Computed values

InP, Ga-on-P substitution, charge -1, spin 1/2, about C1 symmetry, nucleus: In with 1 Ga at 2.52 Å and 3 P at 2.58 to 2.59 Å, 2.52 Å from the atom with the most spin / HSE06 (remark: the isotropic part lacks core polarization) / A(¹¹⁵In) principal value (smallest in magnitude): -130 MHz / principal ¹¹⁵In hyperfine coupling constant of intermediate magnitude: -131 MHz / ¹¹⁵In HFC tensor principal value of greatest magnitude: -134 MHz